DFT results

r2SCAN on PBEsol geometries predicts that Mn on Ru's site at the basal ⟨a⟩ edge dislocation in Ru (P63/mmc) (Burgers vector 1/3⟨11-20⟩, line along ⟨1-100⟩, glide plane (0001), one defect per 9.3 Å of line) (remark: this method missed its lab check in other metals; relaxed with another moment than this method's) has a dislocation binding energy Eb (Eb > 0 means attraction) of 0.52 eV. RPBE on PBEsol geometries predicts that Ag on Ir's site at the 1/2⟨110⟩ edge dislocation in Ir (Fm-3m) (Burgers vector 1/2⟨110⟩, line along ⟨112⟩, glide plane (111), one defect per 9.4 Å of line) (remark: the same calculation in r2SCAN missed its lab check in other metals) has a dislocation binding energy Eb (Eb > 0 means attraction) of 0.92 eV. dielectric-dependent r2SCAN hybrid on r2SCAN geometries predicts that S on N's site at the threading screw (c-type) dislocation in gallium(III) nitride (P63mc) (Burgers vector [0001], line along [0001], lowest core structure found, one defect per 10.4 Å of line) (remark: the same calculation in r2SCAN missed its lab check in Si) has a segregation energy to the dislocation for charge state +1, sign chosen so that positive means attraction of 1.88 eV. r2SCAN meta-GGA gives C on Ga's site at the As core of the 30° Shockley partial in gallium(III) arsenide (F-43m) (Burgers vector 1/6⟨112⟩, line along ⟨110⟩, glide plane (111), core structure: glide set, with its core atoms paired along the line, one defect per 16.0 Å of line) (remark: this method missed its lab check in Si) a defect–dislocation interaction energy, attraction counted as positive, Fermi energy 0.1 eV above the valence band edge of 0.38 eV and a defect–dislocation interaction energy, attraction counted as positive, Fermi energy 0.65 eV above the valence band edge of 0.82 eV. dielectric-dependent r2SCAN hybrid on r2SCAN geometries gives Ni on Si's site at the Lomer edge dislocation in silicon (Fd-3m) (Burgers vector 1/2⟨110⟩, line along ⟨110⟩, glide plane (001), core structure: 5/7 ring, one defect per 15.4 Å of line) (remark: the same calculation in r2SCAN missed its lab check; the crystal between the cell's cores is strongly sheared) a segregation energy from the bulk (charge state -1) to the dislocation core (charge state 0), Fermi level at mid-gap, sign chosen so that positive means attraction of 1.08 eV. r2SCAN on PBEsol geometries gives Rh on Cu's site at the 1/2⟨110⟩ 60° dislocation in copper (Fm-3m) (Burgers vector 1/2⟨110⟩, line along ⟨110⟩, glide plane (111), one defect per 7.6 Å of line) (remark: this method missed its lab check) a dislocation binding energy Eb (Eb > 0 means attraction) of 0.09 eV. dielectric-dependent r2SCAN hybrid on r2SCAN geometries predicts that the Si vacancy at the C core of the basal 30° Shockley partial in silicon carbide (P63mc) (4H polytype, Burgers vector 1/3⟨1-100⟩, line along ⟨11-20⟩, glide plane (0001), core structure: glide set, with its core atoms paired along the line, one defect per 12.3 Å of line) (remark: the same calculation in r2SCAN missed its lab check in Si; a neighbour fills the vacancy at the core or in the bulk) has a segregation energy from the bulk (charge state +1) to the dislocation core (charge state 0), Fermi level at mid-gap, sign chosen so that positive means attraction of 2.90 eV. RPBE on PBEsol geometries predicts that Ru on Al's site at the 1/2⟨110⟩ edge dislocation in aluminum (Fm-3m) (Burgers vector 1/2⟨110⟩, line along ⟨112⟩, glide plane (111), one defect per 9.8 Å of line) (remark: the same calculation in r2SCAN missed its lab check) has a dislocation binding energy Eb (Eb > 0 means attraction) of 0.19 eV. r2SCAN on PBEsol geometries gives Cu on W's site at the 1/2⟨111⟩ screw dislocation in W (Im-3m) (Burgers vector 1/2⟨111⟩, line along ⟨111⟩, one defect per 8.2 Å of line) (remark: this method missed its lab check) a dislocation binding energy Eb (Eb > 0 means attraction) of 0.94 eV. r2SCAN on PBEsol geometries gives interstitial B at the ⟨100⟩ edge dislocation in Mo (Im-3m) (Burgers vector ⟨100⟩, line along ⟨011⟩, glide plane (011), one defect per 8.9 Å of line) (remark: this method missed its lab check in other metals) a dislocation binding energy Eb (Eb > 0 means attraction) of 3.43 eV. r2SCAN meta-GGA predicts that Be on Ga's site at the perfect screw dislocation in gallium(III) phosphide (F-43m) (Burgers vector 1/2⟨110⟩, line along ⟨110⟩, core structure: glide set, reconstructed with a double period, one defect per 15.4 Å of line) (remark: this method missed its lab check in Si) has a defect–dislocation interaction energy, attraction counted as positive, Fermi energy 0.16 eV above the valence band edge of 1.00 eV and a defect–dislocation interaction energy, attraction counted as positive, Fermi energy 1.38 eV above the valence band edge of 0.10 eV. dielectric-dependent r2SCAN hybrid on r2SCAN geometries predicts that Ga on Ge's site at the 90° Shockley partial in Ge (Fd-3m) (Burgers vector 1/6⟨112⟩, line along ⟨110⟩, glide plane (111), core structure: glide set, with the double-period reconstruction, one defect per 16.1 Å of line) (remark: the same calculation in r2SCAN missed its lab check in Si; an electronic state is unsure) has a segregation energy to the dislocation for charge state -1, sign chosen so that positive means attraction of 0.26 eV. RPBE on PBEsol geometries predicts that the Rh vacancy at the 1/2⟨110⟩ 60° dislocation in Rh (Fm-3m) (Burgers vector 1/2⟨110⟩, line along ⟨110⟩, glide plane (111), one defect per 8.0 Å of line) (remark: the same calculation in r2SCAN missed its lab check in other metals) has a dislocation binding energy Eb (Eb > 0 means attraction) of 0.73 eV. r2SCAN on PBEsol geometries gives Ge on Ta's site at the 1/2⟨111⟩ edge dislocation in tantalum metal (Im-3m) (Burgers vector 1/2⟨111⟩, line along ⟨112⟩, glide plane (110), one defect per 8.0 Å of line) (remark: this method missed its lab check) a dislocation binding energy Eb (Eb > 0 means attraction) of 0.82 eV. RPBE on PBEsol geometries gives interstitial H at the 1/2⟨110⟩ edge dislocation in palladium (Fm-3m) (Burgers vector 1/2⟨110⟩, line along ⟨112⟩, glide plane (111), one defect per 9.5 Å of line) (remark: the same calculation in r2SCAN missed its lab check) a dislocation binding energy Eb (Eb > 0 means attraction) of 0.14 eV.